Simulation summary

the dissociation of adsorbed H₂ into 2 adsorbed H on Al/Co-terminated CoAl(110) precovered with Cl at 7.7 atoms/nm² (lateral cell area: 0.91 nm²) was studied in harmonic transition-state theory on r2SCAN+rVV10//rev-vdW-DF2 (remark: the same calculation in rev-vdW-DF2 missed its lab check on clean surfaces' barriers; it may split as it lands; the program warned about an electronic state; the slab's lower magnetic state isn't used), where its log10 of the forward rate constant in s⁻¹ (200 °C) equals -1.3, its log10 of the forward rate constant in s⁻¹ (300 °C) equals 0.6 and its log10 of the forward rate constant in s⁻¹ (400 °C) equals 1.9.

Within harmonic transition-state theory on rev-vdW-DF2, the reaction Al(C2H5)(acac)* → Al(C2H5)* + acac* on Al/Cu-terminated θ-CuAl2(101) (acac: acetylacetonate) (remark: this method missed its lab check on barriers) is found to have a log10 of the forward rate constant in s⁻¹ (200 °C) of 0.7, a log10 of the forward rate constant in s⁻¹ (300 °C) of 3.2, a log10 of the forward rate constant in s⁻¹ (400 °C) of 5.0 and a log10 of the backward rate constant in s⁻¹ (300 °C, per site at unit coverages) of 7.4.

Within harmonic transition-state theory on r2SCAN+rVV10//rev-vdW-DF2, the reaction MoCl3* → MoCl2* + Cl* on Si-terminated Mo3Si(110) precovered with 17.7 Si per nm² (1.35 nm² cell) (remark: the same calculation in rev-vdW-DF2 missed its lab check on clean surfaces' barriers; the surface itself rearranges; an adsorbed state may be short-lived; the search may have missed a lower arrangement of the layer) is found to have a log10 of the forward rate constant in s⁻¹ (200 °C) of 9.8, a log10 of the forward rate constant in s⁻¹ (300 °C) of 10.2, a log10 of the forward rate constant in s⁻¹ (400 °C) of 10.6 and a log10 of the backward rate constant in s⁻¹ (300 °C, per site at unit coverages) of 4.6.

the dissociation of adsorbed RhCl(CO) into adsorbed Rh(CO) and Cl on Rh(100) was studied in harmonic transition-state theory on rev-vdW-DF2 (remark: this method missed its lab check on barriers), where its log10 of the forward rate constant in s⁻¹ (200 °C) equals 10.4, its log10 of the forward rate constant in s⁻¹ (300 °C) equals 10.7, its log10 of the forward rate constant in s⁻¹ (400 °C) equals 10.9 and its log10 of the backward rate constant in s⁻¹ (300 °C, per site at unit coverages) equals 10.8.

Within harmonic transition-state theory on rev-vdW-DF2, the reaction IrO(Cp)* → Ir(Cp)* + O* on Ir(211) (remark: this method missed its lab check on barriers; an adsorbate's ring lies on the surface, and has nearly left its metal) is found to have a log10 of the forward rate constant in s⁻¹ (200 °C) of 9.1, a log10 of the forward rate constant in s⁻¹ (300 °C) of 9.7 and a log10 of the forward rate constant in s⁻¹ (400 °C) of 10.2.

Within harmonic transition-state theory on RPBE//rev-vdW-DF2, the elementary step *SiFCH₃ → *SiCH₃ + *F on tetragonal-phase MoSi₂(110) with mixed Mo/Si termination is found to have a log10 of the forward rate constant in s⁻¹ (200 °C) of 6.3, a log10 of the forward rate constant in s⁻¹ (300 °C) of 7.3, a log10 of the forward rate constant in s⁻¹ (400 °C) of 8.0 and a log10 of the backward rate constant in s⁻¹ (300 °C, per site at unit coverages) of 7.7.

Within harmonic transition-state theory on optB88-vdW//rev-vdW-DF2, the reaction Al(C₂H₅)₃* → Al(C₂H₅)₂* + C₂H₅* on the Al/Sc termination of Al₃Sc(111) precovered by Br at 6.9 per nm² (lateral cell area: 1.16 nm²) (remark: the same calculation in rev-vdW-DF2 missed its lab check on clean surfaces' barriers; may be too fast, as any rise to the separated fragments isn't counted) is found to have a log10 of the forward rate constant in s⁻¹ (200 °C) of 1.0, a log10 of the forward rate constant in s⁻¹ (300 °C) of 3.0, a log10 of the forward rate constant in s⁻¹ (400 °C) of 4.4 and a log10 of the reaction probability per collision from the gas (300 °C, if the layer doesn't block it) of -8.1.

cleavage of SiH₄* into SiH₃* + H* on a TaSi₂(101̄2) slab terminated by Si and pre-covered by 3.9 N(CH₃)₂ per nm² (lateral cell area: 1.53 nm²) was studied in harmonic transition-state theory on RPBE//rev-vdW-DF2 (remark: the layer rearranges into a higher form than its reference, and a lower one may exist; the reactant is unbound in this method, so this means little), where its log10 of the forward rate constant in s⁻¹ (200 °C) equals 12.9, its log10 of the forward rate constant in s⁻¹ (300 °C) equals 12.9 and its log10 of the forward rate constant in s⁻¹ (400 °C) equals 13.0.

C₆H₆(ad) → cyclo-CCHCHCHCHCH(ad) + H(ad) on platinum (111) was studied in harmonic transition-state theory on rev-vdW-DF2 (remark: this method missed its lab check on barriers), where its log10 of the forward rate constant in s⁻¹ (200 °C) equals -1.3, its log10 of the forward rate constant in s⁻¹ (300 °C) equals 1.4, its log10 of the forward rate constant in s⁻¹ (400 °C) equals 3.2, its log10 of the backward rate constant in s⁻¹ (300 °C, per site at unit coverages) equals 7.4 and its log10 of the reaction probability per collision from the gas (300 °C) equals 0.0.

the surface reaction H₂O_ads → OH_ads + H_ads on Mo(321) with 3.0 × 10¹⁴ cm⁻² of preadsorbed (CH₃)₃CN (lateral cell area: 1.67 nm²) was studied in harmonic transition-state theory on rev-vdW-DF2 (remark: this method missed its lab check on clean surfaces' barriers; the layer rearranges into a lower form than its reference; the layer has a lower arrangement that the search missed; counts from the reactant's rearranged layer; the top may be too high, as its layer is in a higher form than the reactant's; the search may have missed a lower arrangement of the layer), where its log10 of the forward rate constant in s⁻¹ (200 °C) equals 10.5, its log10 of the forward rate constant in s⁻¹ (300 °C) equals 10.9 and its log10 of the forward rate constant in s⁻¹ (400 °C) equals 11.2.

breakdown of CH₂CHCH already adsorbed on N/Ti-terminated TiN(100) into CH₂CH* and CH* was studied in harmonic transition-state theory on r2SCAN+rVV10//rev-vdW-DF2 (remark: the same calculation in rev-vdW-DF2 missed its lab check on barriers), where its log10 of the forward rate constant in s⁻¹ (200 °C) equals -7.9, its log10 of the forward rate constant in s⁻¹ (300 °C) equals -4.3, its log10 of the forward rate constant in s⁻¹ (400 °C) equals -1.8 and its log10 of the backward rate constant in s⁻¹ (300 °C, per site at unit coverages) equals 5.9.

Within harmonic transition-state theory on RPBE//rev-vdW-DF2, Al(CH₃)F(ads) → Al(CH₃)(ads) + F(ads) on Al-terminated D023-ZrAl₃(110) is found to have a log10 of the forward rate constant in s⁻¹ (200 °C) of 9.1, a log10 of the forward rate constant in s⁻¹ (300 °C) of 9.8, a log10 of the forward rate constant in s⁻¹ (400 °C) of 10.3 and a log10 of the backward rate constant in s⁻¹ (300 °C, per site at unit coverages) of 10.9.

I atom transfer from adsorbed AlI₄ to the Al-terminated Al₃Ti(110) surface, leaving AlI₃* was studied in harmonic transition-state theory on RPBE//rev-vdW-DF2 (remark: a pose with a barely broken bond is lower), where its log10 of the forward rate constant in s⁻¹ (200 °C) equals 6.5, its log10 of the forward rate constant in s⁻¹ (300 °C) equals 7.5 and its log10 of the forward rate constant in s⁻¹ (400 °C) equals 8.2.

Within harmonic transition-state theory on r2SCAN+rVV10//rev-vdW-DF2, the reaction AlH(CH3)2* → Al(CH3)2* + H* on Al/Rh-terminated RhAl(110) precovered with 5.9 Cl per nm² (1.01 nm² cell) (remark: the same calculation in rev-vdW-DF2 missed its lab check on clean surfaces' barriers; a bond is so stretched that an adsorbate may be little more than its pieces; the layer rearranges into a higher form than its reference, and a lower one may exist; it may split as it lands) is found to have a log10 of the forward rate constant in s⁻¹ (200 °C) of 12.7, a log10 of the forward rate constant in s⁻¹ (300 °C) of 12.8 and a log10 of the forward rate constant in s⁻¹ (400 °C) of 12.9.

Within harmonic transition-state theory on optB88-vdW//rev-vdW-DF2, the reaction Ru(cymene)(tmm)* → Ru(CH2C(CH)CH2)(cymene)* + H* on Ru(0001) precovered with 7.5 O per nm² (1.59 nm² cell, cymene: p-cymene, tmm: trimethylenemethane) (remark: the same calculation in rev-vdW-DF2 missed its lab check on clean surfaces' barriers; may be too fast, as any rise to the separated fragments isn't counted) is found to have a log10 of the forward rate constant in s⁻¹ (200 °C) of 7.8, a log10 of the forward rate constant in s⁻¹ (300 °C) of 8.7 and a log10 of the forward rate constant in s⁻¹ (400 °C) of 9.4.

Within harmonic transition-state theory on rev-vdW-DF2, the reaction C2H5* → CH3CH* + H* on Al-terminated Ni2Al3(10-11) (remark: this method missed its lab check on barriers) is found to have a log10 of the forward rate constant in s⁻¹ (200 °C) of -1.6, a log10 of the forward rate constant in s⁻¹ (300 °C) of 0.9, a log10 of the forward rate constant in s⁻¹ (400 °C) of 2.6 and a log10 of the backward rate constant in s⁻¹ (300 °C, per site at unit coverages) of 0.4.

the reaction Al(CH3)2Cl* → Al(CH3)Cl* + CH3* on Al-terminated RuAl(100) precovered with 11.2 CO per nm² (1.07 nm² cell) was studied in harmonic transition-state theory on rev-vdW-DF2 (remark: this method missed its lab check on clean surfaces' barriers; the layer rearranges into a higher form than its reference, and a lower one may exist; the barrier may be far too high, as the top wasn't joined to the reactant; no saddle, as the path falls straight to the products; may be too fast, as any rise to the separated fragments isn't counted), where its log10 of the forward rate constant in s⁻¹ (200 °C) equals -25.9, its log10 of the forward rate constant in s⁻¹ (300 °C) equals -19.8, its log10 of the forward rate constant in s⁻¹ (400 °C) equals -15.5 and its log10 of the reaction probability per collision from the gas (300 °C, if the layer doesn't block it) equals -34.3.

the reaction Al(CH3)3* → Al(CH3)2* + CH3* on Al-terminated γ-TiAl(110) precovered with 4.4 N(CH3)2 per nm² (lateral cell area: 1.37 nm²) was studied in harmonic transition-state theory on optB88-vdW//rev-vdW-DF2 (remark: the same calculation in rev-vdW-DF2 missed its lab check on clean surfaces' barriers; an adsorbed state may be short-lived; it may split as it lands; the saddle has no imaginary mode on a rigid slab; the layer rearranges into a higher form than its reference, and a lower one may exist), where its log10 of the forward rate constant in s⁻¹ (200 °C) equals -6.4, its log10 of the forward rate constant in s⁻¹ (300 °C) equals -3.7 and its log10 of the forward rate constant in s⁻¹ (400 °C) equals -1.7.

Within harmonic transition-state theory on r2SCAN+rVV10//rev-vdW-DF2, the reaction ScCp2Cl* + Si* → ScCp2* + SiCl* on Sc/Si-terminated ScSi(010) (axes c < a < b) (remark: the same calculation in rev-vdW-DF2 missed its lab check on barriers; no saddle, and the path may rise further) is found to have a log10 of the forward rate constant in s⁻¹ (200 °C, per site at unit coverages) of -16.4, a log10 of the forward rate constant in s⁻¹ (300 °C, per site at unit coverages) of -11.3 and a log10 of the forward rate constant in s⁻¹ (400 °C, per site at unit coverages) of -7.7.

hydrogen transfer to the surface (SiH₃Cl* → SiH₂Cl* + H*) on Si-terminated C54-TiSi₂(111) with an initial I adatom density of 5.9 nm⁻² (lateral cell area: 1.36 nm²) was studied in harmonic transition-state theory on RPBE//rev-vdW-DF2 (remark: the layer has a lower arrangement that the search missed; the saddle has no imaginary mode on a rigid slab; the surface itself rearranges; the layer rearranges into a higher form than its reference, and a lower one may exist; the reactant is unbound in this method, so this means little), where its log10 of the forward rate constant in s⁻¹ (200 °C) equals 1.0, its log10 of the forward rate constant in s⁻¹ (300 °C) equals 2.7 and its log10 of the forward rate constant in s⁻¹ (400 °C) equals 3.9.

Ta(NH₂)I₄* dissociation into TaI₄* + NH₂* on the nitrogen-terminated (101̄1) surface of ε-TaN was studied in harmonic transition-state theory on rev-vdW-DF2 (remark: this method missed its lab check on barriers; the barrier may be far too high, as the path may not begin at the reactant's lowest pose; only an estimate, as no saddle converged), where its log10 of the forward rate constant in s⁻¹ (200 °C) equals 2.4, its log10 of the forward rate constant in s⁻¹ (300 °C) equals 4.3, its log10 of the forward rate constant in s⁻¹ (400 °C) equals 5.6 and its log10 of the backward rate constant in s⁻¹ (300 °C, per site at unit coverages) equals -0.4.

Within harmonic transition-state theory on RPBE//rev-vdW-DF2, the reaction Ni(PF3)2* → Ni(PF3)* + PF3* on Al-terminated NiAl(100) (remark: the barrier may be far too high, as the top wasn't joined to the reactant; no saddle, as the path falls straight to the products) is found to have a log10 of the forward rate constant in s⁻¹ (200 °C) of 7.3, a log10 of the forward rate constant in s⁻¹ (300 °C) of 8.3, a log10 of the forward rate constant in s⁻¹ (400 °C) of 9.0 and a log10 of the backward rate constant in s⁻¹ (300 °C, per site at unit coverages) of -1.6.

the reaction iPr-dad* → CH3CH(CH3)NCHCNCH(CH3)CH3* + H* on Co/Si-terminated CoSi2(110) (iPr-dad: 1,4-diisopropyl-1,4-diazabutadiene) was studied in harmonic transition-state theory on optB88-vdW//rev-vdW-DF2 (remark: the same calculation in rev-vdW-DF2 missed its lab check on barriers), where its log10 of the forward rate constant in s⁻¹ (200 °C) equals 9.4, its log10 of the forward rate constant in s⁻¹ (300 °C) equals 10.1, its log10 of the forward rate constant in s⁻¹ (400 °C) equals 10.7, its log10 of the backward rate constant in s⁻¹ (300 °C, per site at unit coverages) equals 7.6 and its log10 of the reaction probability per collision from the gas (300 °C) equals 0.0.

the reaction Al(CH3CH(CH2)CH3)2(iPr-amd)* → Al(CH3CH(CH2)CH3)(iPr-amd)* + CH3CH(CH2)CH3* on Al/Cu-terminated η2-CuAl(001) (axes b < c < a) (iPr-amd: N,N'-diisopropylacetamidinate) was studied in harmonic transition-state theory on optB88-vdW//rev-vdW-DF2 (remark: the same calculation in rev-vdW-DF2 missed its lab check on barriers), where its log10 of the forward rate constant in s⁻¹ (200 °C) equals 10.1, its log10 of the forward rate constant in s⁻¹ (300 °C) equals 10.7, its log10 of the forward rate constant in s⁻¹ (400 °C) equals 11.2, its log10 of the backward rate constant in s⁻¹ (300 °C, per site at unit coverages) equals 0.8 and its log10 of the reaction probability per collision from the gas (300 °C) equals 0.0.

Within harmonic transition-state theory on r2SCAN+rVV10//rev-vdW-DF2, dissociation of adsorbed SiH₃CH₃ into SiH₂CH₃* and H* on Ni-terminated δ-Ni₂Si(100) (lattice parameters b < a < c) bearing 13.4 Si atoms per nm² (lateral cell area: 1.05 nm²) (remark: the same calculation in rev-vdW-DF2 missed its lab check on clean surfaces' barriers; the surface itself rearranges) is found to have a log10 of the forward rate constant in s⁻¹ (200 °C) of 8.3, a log10 of the forward rate constant in s⁻¹ (300 °C) of 8.9, a log10 of the forward rate constant in s⁻¹ (400 °C) of 9.3, a log10 of the backward rate constant in s⁻¹ (300 °C, per site at unit coverages) of -6.1 and a log10 of the reaction probability per collision from the gas (300 °C) of -2.8.

Within harmonic transition-state theory on optB88-vdW//rev-vdW-DF2, CCHCHCC* → CHCC* + CHC* on Si-terminated Mo₅Si₃(110) (remark: the same calculation in rev-vdW-DF2 missed its lab check on barriers) is found to have a log10 of the forward rate constant in s⁻¹ (200 °C) of -6.5, a log10 of the forward rate constant in s⁻¹ (300 °C) of -3.0, a log10 of the forward rate constant in s⁻¹ (400 °C) of -0.6 and a log10 of the backward rate constant in s⁻¹ (300 °C, per site at unit coverages) of 1.7.

Within harmonic transition-state theory on rev-vdW-DF2, the reaction Cu(hfac)(vtms)* → Cu(CF3C(O)CC(CF3)O)(vtms)* + H* on Cu(111) (hfac: hexafluoroacetylacetonate, vtms: vinyltrimethylsilane, SiC5H12) (remark: this method missed its lab check on barriers) is found to have a log10 of the forward rate constant in s⁻¹ (200 °C) of -8.8, a log10 of the forward rate constant in s⁻¹ (300 °C) of -5.1, a log10 of the forward rate constant in s⁻¹ (400 °C) of -2.5, a log10 of the backward rate constant in s⁻¹ (300 °C, per site at unit coverages) of -1.5 and a log10 of the reaction probability per collision from the gas (300 °C) of -12.3.

Within harmonic transition-state theory on rev-vdW-DF2, the reaction Al(CH₃)₃* → Al(CH₃)₂* + CH₃* on the Al/Ir termination of IrAl(110) precovered by CH₂CHCH₂ at 2.9 per nm² (lateral cell area: 1.02 nm²) (remark: this method missed its lab check on clean surfaces' barriers; a bond is so stretched that an adsorbate may be little more than its pieces; an adsorbed state may be short-lived; it may split as it lands; no saddle, as the path falls straight to the products) is found to have a log10 of the forward rate constant in s⁻¹ (200 °C) of 11.6, a log10 of the forward rate constant in s⁻¹ (300 °C) of 11.8 and a log10 of the forward rate constant in s⁻¹ (400 °C) of 11.9.

Within harmonic transition-state theory on optB88-vdW//rev-vdW-DF2, SiH₃N(CH₃)₂* → N(CH₃)₂* + SiH₃* on Br-precovered, Si-terminated NbSi₂(101̄2) (6.5 Br/nm²) (lateral cell area: 1.53 nm²) (remark: the same calculation in rev-vdW-DF2 missed its lab check on clean surfaces' barriers; the surface itself rearranges; may be too fast, as any rise to the separated fragments isn't counted) is found to have a log10 of the forward rate constant in s⁻¹ (200 °C) of -11.9, a log10 of the forward rate constant in s⁻¹ (300 °C) of -8.2, a log10 of the forward rate constant in s⁻¹ (400 °C) of -5.7 and a log10 of the reaction probability per collision from the gas (300 °C, if the layer doesn't block it) of -19.8.

Within harmonic transition-state theory on RPBE//rev-vdW-DF2, the reaction H2* + F* → HF* + H* on Si-terminated ZrSi2(021) (axes c < a < b) is found to have a log10 of the forward rate constant in s⁻¹ (200 °C, per site at unit coverages) of 1.4, a log10 of the forward rate constant in s⁻¹ (300 °C, per site at unit coverages) of 3.4, a log10 of the forward rate constant in s⁻¹ (400 °C, per site at unit coverages) of 4.8 and a log10 of the backward rate constant in s⁻¹ (300 °C, per site at unit coverages) of 7.8.

the surface step SiIOC(CH₃)(CHC(CH₃)(O))* → I* + SiOC(CH₃)(CHC(CH₃)(O))* on Ni/Si-terminated NiSi (010) (cell setting b < a < c) was studied in harmonic transition-state theory on r2SCAN+rVV10//rev-vdW-DF2 (remark: the same calculation in rev-vdW-DF2 missed its lab check on barriers; the saddle has no imaginary mode on a rigid slab), where its log10 of the forward rate constant in s⁻¹ (200 °C) equals 4.6, its log10 of the forward rate constant in s⁻¹ (300 °C) equals 6.1, its log10 of the forward rate constant in s⁻¹ (400 °C) equals 7.2 and its log10 of the backward rate constant in s⁻¹ (300 °C, per site at unit coverages) equals 6.0.

the reaction Hf(N(CH3)2)2(NH3)* → Hf(HN(CH3)2)(N(CH3)2)(NH2)* on Hf/N-terminated HfN(100) was studied in harmonic transition-state theory on optB88-vdW//rev-vdW-DF2 (remark: the same calculation in rev-vdW-DF2 missed its lab check on barriers; further bonds break past the saddle), where its log10 of the forward rate constant in s⁻¹ (200 °C) equals 2.9, its log10 of the forward rate constant in s⁻¹ (300 °C) equals 4.5, its log10 of the forward rate constant in s⁻¹ (400 °C) equals 5.7 and its log10 of the backward rate constant in s⁻¹ (300 °C) equals 4.8.